ωB97M-V/C-PCM//B3LYP-D4 run on aqueous oxidation of the Si-H bond of Si(OSiH3)2(SiH3)-H (a cluster model of silicon's native oxide) by H2O2, 3 further explicit waters, etchant at 1 mol/L, multistep oxidation (remark: this method missed its lab check) finished: Gibbs free energy of the reactant complex relative to the separated reactants at 25 °C = 37.1 kJ mol⁻¹, Gibbs free energy of the intermediate (adduct) relative to the separated reactants at 25 °C = 83.9 kJ mol⁻¹, ΔG‡ of TS2 for H transfer with O–H formation, Si–H cleavage and O–O cleavage at 25 °C, measured from the separated reactants = 122.3 kJ mol⁻¹, Gibbs free energy of the product complex relative to the separated reactants at 25 °C = -430.7 kJ mol⁻¹
ωB97M-V/C-PCM//B3LYP-D4 run on aqueous cleavage of the Sn-O bond of Sn(OH)3-OGa(OH)2(H2O) (a cluster model of an oxide of In, Ga, Zn or Sn, such as IGZO or ITO) by oxalic acid, 3 further explicit waters, etchant at 1 mol/L, a path on which the metal first binds the new group (remark: this method missed its lab check; includes the metal's uptake of water; the metal may hold too few waters; forms with a further bridge, which can be much lower, were left out) finished: Gibbs free energy of the reactant complex relative to the separated reactants at 25 °C = -36.5 kJ mol⁻¹, G_rel of the 1st TS (forming Sn–O bond, 25 °C, zero at separated reactants) = -36.0 kJ mol⁻¹, ΔG(INT1) at 25 °C relative to separated reactants (scissile bond intact, incoming non-water ligand coordinated to the metal) = -78.1 kJ mol⁻¹, Gibbs energy at 25 °C of the second transition state, where the tin–oxygen bond forms, referenced to infinitely separated reactants = -14.8 kJ mol⁻¹, ΔG(IM2) relative to isolated reactants (bond unbroken, new metal-bound group other than H₂O, T = 25 °C) = -122.7 kJ mol⁻¹, TS3 free energy vs. free reactants (Sn-O bond rupture, 25 °C) = -66.0 kJ mol⁻¹
ωB97M-V/C-PCM//B3LYP-D4 run on aqueous cleavage of the B-O bond of [B(OH)F2-OSiH3]⁻ (a cluster model of borosilicate glass) by water (helped by H3PO4), 3 further explicit waters, etchant at 1 mol/L, dissociative path (remark: this method missed its lab check) finished: Gibbs free energy of the reactant complex relative to the separated reactants at 25 °C = 5.6 kJ mol⁻¹, Gibbs energy of the first transition state relative to the separated reactants (B-O breaks and H transfer, 25 °C) = 72.3 kJ/mol, G(intermediate) − G(separated reactants) at 25 °C (bond cleaved, no new bond in its place) = 53.0 kJ mol⁻¹, Gibbs free energy of the product complex relative to the separated reactants at 25 °C = 13.8 kJ mol⁻¹
r2SCAN-D4/SMD//B3LYP-D4 run on aqueous cleavage of the Ge-O bond of Ge(OH)3-OSiH3 (a cluster model of SiGe's oxide) by HF2⁻ with NH4⁺, 3 further explicit waters, etchant at 1 mol/L, its parts already together, associative path (remark: this method missed its lab check) finished: Gibbs free energy of the reactant complex relative to the separated reactants at 25 °C = 7.1 kJ mol⁻¹, G_rel of the 1st TS (forming Ge–F bond, 25 °C, zero at separated reactants) = 24.1 kJ mol⁻¹, Gibbs free energy at 25 °C of adduct intermediate Int1 referenced to the infinitely separated reactants = -0.9 kJ mol⁻¹, Gibbs free energy of the second intermediate (adduct) relative to the separated reactants at 25 °C = 10.3 kJ mol⁻¹, Gibbs free energy of the product complex relative to the separated reactants at 25 °C = -13.2 kJ mol⁻¹
PBE0-D3(BJ)/SMD//B3LYP-D4 run on the aqueous cleavage of the Ge-H bond of GeH(GeH3)2-H (a cluster model of germanium) by water (helped by H3PO4), 3 further explicit waters, etchant at 1 mol/L, direct path with no adduct (remark: this method missed its lab check; a structure keeps a stray imaginary mode) finished: Gibbs free energy of the reactant complex relative to the separated reactants at 25 °C = 19.9 kJ mol⁻¹
PBE0-D3(BJ)/SMD//B3LYP-D4 run on the aqueous cleavage of the Zr-N bond of Zr(OH)3-NHZr(OH)3 (a cluster model of the oxidised surface of a nitride of Zr) by H3PO4, 3 further explicit waters, etchant at 1 mol/L, a path on which the metal first binds the new group (remark: this method missed its lab check; includes the metal's uptake of water; the metal may hold too few waters; forms with a further bridge, which can be much lower, were left out) finished: Gibbs free energy of the reactant complex relative to the separated reactants at 25 °C = -140.7 kJ mol⁻¹, G_rel of the 1st TS (forming Zr–O bond, 25 °C, zero at separated reactants) = -137.1 kJ mol⁻¹, Gibbs free energy change from the separated reactants to the bond-intact intermediate bearing a new non-water ligand on the metal center at 25 °C = -176.1 kJ mol⁻¹, Gibbs free energy of the product complex relative to the separated reactants at 25 °C = -211.1 kJ mol⁻¹
ωB97M-V/C-PCM//B3LYP-D4 run on Si–N bond-breaking reaction between H3PO4 and Si(NH2)3-NHSiF3 (silicon nitride in the cluster approximation) under aqueous conditions, 3 further explicit waters, etchant at 1 mol/L, associative path (remark: this method missed its lab check) finished: Gibbs free energy of the reactant complex relative to the separated reactants at 25 °C = 1.8 kJ mol⁻¹, G_rel of the 1st TS (forming Si–O bond, 25 °C, zero at separated reactants) = 34.5 kJ mol⁻¹, Gibbs free energy at 25 °C of adduct intermediate Int1 referenced to the infinitely separated reactants = 34.6 kJ mol⁻¹, ΔG(TS2, 3 H transfers) vs. separated reactants at 25 °C = 36.3 kJ mol⁻¹, Gibbs free energy of the second intermediate (adduct) relative to the separated reactants at 25 °C = -34.6 kJ mol⁻¹, Gibbs energy ΔG of transition state 3 (hydrogen transfer step) with respect to infinitely separated reactants at 25 °C = 43.7 kJ mol⁻¹
PBE0-D3(BJ)/SMD//B3LYP-D4 run on germanium–chlorine bond scission in Ge(OH)3-Cl on reaction with OH⁻ under aqueous conditions, 3 further explicit waters, etchant at 1 mol/L, associative path (remark: this method missed its lab check) finished: Gibbs free energy of the reactant complex relative to the separated reactants at 25 °C = -26.6 kJ mol⁻¹, Gibbs free energy at 25 °C of adduct intermediate Int1 referenced to the infinitely separated reactants = 8.4 kJ mol⁻¹, Gibbs free energy of the second intermediate (adduct) relative to the separated reactants at 25 °C = 12.7 kJ mol⁻¹, Gibbs free energy of the product complex relative to the separated reactants at 25 °C = -78.2 kJ mol⁻¹
LC-ωPBE-D3(BJ)/SMD//B3LYP-D4 run on B-O bond-breaking reaction in wet etching of borosilicate glass (modeled as a B(OH)2-OSi(OH)3 cluster) by aqueous OH⁻, 3 further explicit waters, etchant at 1 mol/L, associative path (remark: this method missed its lab check) finished: Gibbs free energy of the reactant complex relative to the separated reactants at 25 °C = -20.1 kJ mol⁻¹, ΔG‡(TS1) vs. separated reactants (B–O formation + H transfer, 25 °C) = 23.6 kJ mol⁻¹, Gibbs free energy of the intermediate (adduct) relative to the separated reactants at 25 °C = -29.0 kJ mol⁻¹, ΔG of TS2 vs. separated reactants (B–O cleavage, 25 °C) = 20.9 kJ mol⁻¹, Gibbs free energy of the product complex relative to the separated reactants at 25 °C = -25.1 kJ mol⁻¹
PBE0-D3(BJ)/SMD//B3LYP-D4 run on the aqueous cleavage of the Si-H bond of SiH(GeH3)2-H (a cluster model of SiGe) by water, 3 further explicit waters, in pure water, direct path with no adduct (remark: this method missed its lab check) finished: Gibbs free energy of the reactant complex relative to the separated reactants at 25 °C = 17.7 kJ mol⁻¹, activation free energy ΔG‡ for Si–H scission with Si–O bond formation and 4 H transfers at 25 °C (referenced to infinitely separated reactants) = 123.1 kJ mol⁻¹, Gibbs free energy of the product complex relative to the separated reactants at 25 °C = -24.5 kJ mol⁻¹
ωB97M-V/SMD//B3LYP-D4 run on hydrolytic cleavage by H3O⁺(aq) of the Si–O bond in Si(NHSiH3)2(OH)-OSiH3 (a molecular model of SiO_xN_y), 3 further explicit waters, etchant at 1 mol/L, associative path (remark: this method missed its lab check) finished: Gibbs free energy of the reactant complex relative to the separated reactants at 25 °C = 26.2 kJ mol⁻¹, G_rel of the 1st TS (forming Si–O bond, 25 °C, zero at separated reactants) = 50.8 kJ mol⁻¹, Gibbs free energy at 25 °C of adduct intermediate Int1 referenced to the infinitely separated reactants = 28.2 kJ mol⁻¹, ΔG(TS2, 3 H transfers) vs. separated reactants at 25 °C = 60.5 kJ mol⁻¹, Gibbs free energy of the second intermediate (adduct) relative to the separated reactants at 25 °C = 1.1 kJ mol⁻¹, G_rel of the 3rd TS (Si-O bond-forming step, T = 25 °C, zero at separated reactants) = 42.8 kJ mol⁻¹
PBE0-D3(BJ)/SMD//B3LYP-D4 run on Al–O bond cleavage by NH3 in the aluminum silicate cluster model Al(OH)2(H2O)-OSi(OH)3 in aqueous solution, 3 further explicit waters, etchant at 1 mol/L, a path on which the metal first binds the new group (remark: this method missed its lab check; includes the metal's uptake of water; the metal may hold too few waters; forms with a further bridge, which can be much lower, were left out) finished: Gibbs free energy of the reactant complex relative to the separated reactants at 25 °C = -43.8 kJ mol⁻¹, G_rel of the 1st TS (forming Al–N bond, 25 °C, zero at separated reactants) = 7.1 kJ mol⁻¹, ΔG(INT1) at 25 °C relative to separated reactants (scissile bond intact, incoming non-water ligand coordinated to the metal) = -22.7 kJ mol⁻¹, ΔG(TS2, 2 H transfers) vs. separated reactants at 25 °C = 13.1 kJ mol⁻¹, ΔG(IM2) relative to isolated reactants (bond unbroken, new metal-bound group other than H₂O, T = 25 °C) = 0.6 kJ mol⁻¹, TS3 free energy vs. free reactants (Al-O bond rupture, 25 °C) = 10.6 kJ mol⁻¹
ωB97M-V/C-PCM//B3LYP-D4 run on Si-N cleavage reaction in silicon nitride wet etching by aqueous OH⁻ (model cluster Si(NH2)3-NHSiH3), 3 further explicit waters, etchant at 1 mol/L, associative path (remark: this method missed its lab check) finished: Gibbs free energy of the reactant complex relative to the separated reactants at 25 °C = 33.6 kJ mol⁻¹, G_rel of the 1st TS (forming Si–O bond, 25 °C, zero at separated reactants) = 64.6 kJ mol⁻¹, Gibbs free energy at 25 °C of adduct intermediate Int1 referenced to the infinitely separated reactants = 45.7 kJ mol⁻¹, free energy of the hydrogen-transfer transition state TS2 with respect to the isolated reactants at 25 °C = 75.4 kJ mol⁻¹, Gibbs free energy of the second intermediate (adduct) relative to the separated reactants at 25 °C = 77.7 kJ mol⁻¹, Gibbs free energy of the product complex relative to the separated reactants at 25 °C = -4.6 kJ mol⁻¹
DLPNO-CCSD(T)/CBS//B3LYP-D4 plus ωB97M-V/SMD solvation run on breaking of the Si-C bond by H2O attack on Si(OH)F2-CH3 (a molecular model of low-k organosilicate) in aqueous media, 3 further explicit waters, in pure water, associative path (remark: this method missed its lab check) finished: Gibbs free energy of the reactant complex relative to the separated reactants at 25 °C = 19.2 kJ mol⁻¹, G_rel of the 1st TS (forming Si–O bond, 25 °C, zero at separated reactants) = 45.0 kJ mol⁻¹, Gibbs free energy of the intermediate (adduct) relative to the separated reactants at 25 °C = 44.0 kJ mol⁻¹, free energy of the second transition state (Si–C bond breaking, 2 hydrogen transfers) with respect to the isolated reactants at 25 °C = 177.2 kJ mol⁻¹, Gibbs free energy of the product complex relative to the separated reactants at 25 °C = -75.1 kJ mol⁻¹
LC-ωPBE-D3(BJ)/SMD//B3LYP-D4 run on the aqueous oxidation of the Ga-N bond of Ga(OH)2(H2O)-NH2 (a cluster model of GaN) by H2O2, 3 further explicit waters, etchant at 1 mol/L, multistep oxidation (remark: this method missed its lab check; includes the metal's uptake of water; the metal may hold too few waters) finished: Gibbs free energy of the reactant complex relative to the separated reactants at 25 °C = 10.1 kJ mol⁻¹, Gibbs activation energy ΔG‡ of TS1 measured from the separate reactants (2 H transfers with formation of the Ga-O bond, 25 °C) = 62.8 kJ mol⁻¹, Gibbs free energy change from the separated reactants to the bond-intact intermediate bearing a new non-water ligand on the metal center at 25 °C = 19.9 kJ mol⁻¹, relative Gibbs energy of TS2 at 25 °C (forming N–O, breaking Ga–N and O–O, transferring H, separated reactants = 0) = 188.4 kJ mol⁻¹, Gibbs free energy of the product complex relative to the separated reactants at 25 °C = -74.9 kJ mol⁻¹
ωB97M-V/C-PCM//B3LYP-D4 run on Si-Si bond cleavage in SiH2F-SiH3 (a cluster model of silicon) by HF2⁻ in aqueous solution, 3 further explicit waters, etchant at 1 mol/L, associative path (remark: this method missed its lab check) finished: Gibbs free energy of the reactant complex relative to the separated reactants at 25 °C = 24.6 kJ mol⁻¹, Gibbs free energy at 25 °C of adduct intermediate Int1 referenced to the infinitely separated reactants = 5.5 kJ mol⁻¹, ΔG_TS2 (Si-Si breaking, T = 25 °C, relative to the free reactants) = 65.8 kJ mol⁻¹, second-intermediate free energy referenced to the free reactants (bond broken, entering group bonded to the centre, 25 °C) = 58.5 kJ mol⁻¹, ΔG(INT3) vs. separated reactants (bond broken, new group on the center, 25 °C) = 49.7 kJ mol⁻¹, Gibbs free energy of the product complex relative to the separated reactants at 25 °C = -118.4 kJ mol⁻¹
ωB97M-V/SMD//B3LYP-D4 run on the aqueous cleavage of the Sn-O bond of Sn(OH)3-OZn(OH)(H2O)2 (a cluster model of an oxide of In, Ga, Zn or Sn, such as IGZO or ITO) by HF with H3O⁺, 3 further explicit waters, etchant at 1 mol/L, its parts already together, a path on which the metal first binds the new group (remark: this method missed its lab check; includes the metal's uptake of water; the metal may hold too few waters; forms with a further bridge, which can be much lower, were left out) finished: Gibbs free energy of the reactant complex relative to the separated reactants at 25 °C = -135.0 kJ mol⁻¹, G_rel of the 1st TS (forming Sn–F bond, 25 °C, zero at separated reactants) = -122.0 kJ mol⁻¹, ΔG(INT1) at 25 °C relative to separated reactants (scissile bond intact, incoming non-water ligand coordinated to the metal) = -182.9 kJ mol⁻¹, ΔG(TS2, 2 H transfers) vs. separated reactants at 25 °C = -142.8 kJ mol⁻¹, ΔG(IM2) relative to isolated reactants (bond unbroken, new metal-bound group other than H₂O, T = 25 °C) = -146.8 kJ mol⁻¹, Gibbs free energy of the product complex relative to the separated reactants at 25 °C = -159.5 kJ mol⁻¹
r2SCAN-D4/SMD//B3LYP-D4 run on bond-cleaving attack of HF, accompanied by AcOH, on the Si–N bond of the Si3N4 cluster model Si(OH)3-NHSiH3 in water, 3 further explicit waters, etchant at 1 mol/L, its parts already together, associative path (remark: this method missed its lab check) finished: Gibbs free energy of the reactant complex relative to the separated reactants at 25 °C = 15.3 kJ mol⁻¹, G_rel of the 1st TS (forming Si–F bond, 25 °C, zero at separated reactants) = 30.0 kJ mol⁻¹, Gibbs free energy of the intermediate (adduct) relative to the separated reactants at 25 °C = -13.0 kJ mol⁻¹, ΔG of TS2 vs. separated reactants (Si–N cleavage, 25 °C) = -5.9 kJ mol⁻¹, Gibbs free energy of the product complex relative to the separated reactants at 25 °C = -50.9 kJ mol⁻¹
PBE0-D3(BJ)/SMD//B3LYP-D4 run on the aqueous cleavage of the Si-O bond of SiF-O at a corner of the cage Si4O6, whose other corners bear H (a cluster model of SiO2) by HF, 3 further explicit waters, etchant at 1 mol/L, associative path (remark: this method missed its lab check) finished: Gibbs free energy of the reactant complex relative to the separated reactants at 25 °C = 29.2 kJ mol⁻¹, ΔG‡(TS1) vs. separated reactants (Si–F formation + H transfer, 25 °C) = 39.6 kJ mol⁻¹, Gibbs free energy of the intermediate (adduct) relative to the separated reactants at 25 °C = 7.2 kJ mol⁻¹, free energy of the second transition state (Si–O bond breaking and hydrogen transfer) with respect to the isolated reactants at 25 °C = 6.7 kJ mol⁻¹, Gibbs free energy of the product complex relative to the separated reactants at 25 °C = -56.4 kJ mol⁻¹
DLPNO-CCSD(T)/CBS//B3LYP-D4 plus ωB97M-V/SMD solvation run on water-induced Ga–As bond scission in aqueous Ga(OH)2(H2O)-AsH2 (a molecular model of GaAs), 3 further explicit waters, in pure water, hydrolysis (remark: this method missed its lab check; includes the metal's uptake of water; the metal may hold too few waters) finished: Gibbs free energy of the reactant complex relative to the separated reactants at 25 °C = 6.0 kJ mol⁻¹, Gibbs energy at 25 °C of the hydrogen-transfer transition state TS1 with respect to the infinitely separated reactants = 86.8 kJ mol⁻¹, Gibbs free energy of the intermediate (bond intact, no new ligand other than water on the metal) relative to the separated reactants at 25 °C = 38.0 kJ mol⁻¹, Gibbs free energy of the product complex relative to the separated reactants at 25 °C = 7.7 kJ mol⁻¹
LC-ωPBE-D3(BJ)/SMD//B3LYP-D4 run on aqueous cleavage of the Si-Si bond of Si(SiH3)(CH3)(OH)-SiH3 (a cluster model of silicon with carbon) by HF, 3 further explicit waters, etchant at 1 mol/L, associative path (remark: this method missed its lab check) finished: Gibbs free energy of the reactant complex relative to the separated reactants at 25 °C = 18.5 kJ mol⁻¹, Gibbs activation energy ΔG‡ of TS1 measured from the separate reactants (2 H transfers with formation of the Si-F bond, 25 °C) = 79.1 kJ mol⁻¹, Gibbs free energy of the intermediate (adduct) relative to the separated reactants at 25 °C = 76.4 kJ mol⁻¹, G(TS2) − G(separated reactants) for Si–Si breaking with 2 H transfers at 25 °C = 103.1 kJ mol⁻¹, Gibbs free energy of the product complex relative to the separated reactants at 25 °C = -89.5 kJ mol⁻¹
ωB97M-V/SMD//B3LYP-D4 run on aqueous-phase scission of the silicon–germanium bond in Si(GeH3)F2-GeH3 (a molecular model for SiGe) by the HF2⁻ ion, 3 further explicit waters, etchant at 1 mol/L, associative path (remark: this method missed its lab check) finished: Gibbs free energy of the reactant complex relative to the separated reactants at 25 °C = 20.1 kJ mol⁻¹, Gibbs free energy at 25 °C of adduct intermediate Int1 referenced to the infinitely separated reactants = 1.5 kJ mol⁻¹, Gibbs free energy of TS2 (Si–F bond formation with H transfer) relative to the separated reactants at 25 °C = 30.1 kJ mol⁻¹, Gibbs free energy of the second intermediate (adduct) relative to the separated reactants at 25 °C = 10.6 kJ mol⁻¹, TS3 free energy vs. free reactants (Si-Ge bond rupture, 25 °C) = 32.7 kJ mol⁻¹, ΔG(INT3) vs. separated reactants (bond broken, new group on the center, 25 °C) = -0.5 kJ mol⁻¹
ωB97M-V/SMD//B3LYP-D4 run on water-induced Ga–P bond scission in aqueous Ga(OH)2(H2O)-PH2 (a molecular model of GaP), 4 further explicit waters, in pure water, hydrolysis (remark: this method missed its lab check; includes the metal's uptake of water; the metal may hold too few waters) finished: Gibbs free energy of the reactant complex relative to the separated reactants at 25 °C = -9.2 kJ mol⁻¹, Gibbs energy of the first transition state relative to the separated reactants (2 H transfers, 25 °C) = 65.6 kJ/mol, Gibbs free energy of the intermediate (bond intact, no new ligand other than water on the metal) relative to the separated reactants at 25 °C = 10.0 kJ mol⁻¹, Gibbs free energy of the product complex relative to the separated reactants at 25 °C = -11.9 kJ mol⁻¹
r2SCAN-D4/SMD//B3LYP-D4 run on the aqueous oxidation of the Si-Si bond of SiH-Si under the dimer of a nine-atom cage cut from Si(100) and capped with H (a cluster model of silicon) by HO2⁻, 3 further explicit waters, etchant at 1 mol/L, multistep oxidation (remark: this method missed its lab check) finished: Gibbs free energy of the reactant complex relative to the separated reactants at 25 °C = 16.5 kJ mol⁻¹, ΔG(INT) vs. separated reactants (bond intact, 25 °C) = 5.7 kJ mol⁻¹, G(TS2) − G(separated reactants) at 25 °C (TS2: Si–O formation, Si–Si and O–O cleavage) = 7.7 kJ mol⁻¹, Gibbs free energy of the product complex relative to the separated reactants at 25 °C = -478.0 kJ mol⁻¹